{"formula": "beta-Ga2O3", "sg": "C2/m", "case": "Nb on Ga's site, on the 4i site with 6 O neighbours at a mean 2.00 Å", "xc": "hybrid DFT (HSE06)", "remark": "a lower state may be missing; a further charge may be stable", "maximum stable charge state [e]": 2, "lowest stable defect charge state [e]": 0.00}
{"formula": "cassiterite (O2Sn)", "case": "ruthenium interstitial defect (Ru_i)", "xc": "r²SCAN with HSE06 band edges", "remark": "a lower state may be missing; a further charge may be stable", "maximum stable charge state [e]": 4, "lowest stable defect charge state [e]": 1}